1. LaOs intermetallic in #194: DFT (LDA) magnetic moment 0.0 μB/atom
2. copper vanadium oxide (Cu2V4O11) in #12: hybrid DFT (HSE06) magnetic moment 0.0 μB/atom